1. Ru(0001) with 1.0 Cl per nm² on its terrace, etch step *RuCl + *Cl → RuCl2(g) (the Ru is an adatom, and takes Cl from the terrace), 1.01 nm² cell: rev-vdW-DF2//r²SCAN+rVV10 (remark: not checked against measurements) reaction energy (to the adsorbed products, before desorption) 0.22 eV
2. decomposition of surface-bound Mo((CH3)3CN)(N(CH3)2) to adsorbed Mo(N(CH3)2) and (CH3)3CN fragments on the molybdenum (321) surface: rev-vdW-DF2 (remark: this method puts whole depositions too far uphill; a ligand is bound by another atom than usual) reaction energy (each species adsorbed separately) 0.09 eV